Simulation summary

LaZnPO (R-3m)
functional: AM05
remark: doubtful: it includes the strain energy of another functional's geometry
formation energy: -1.85 eV per atom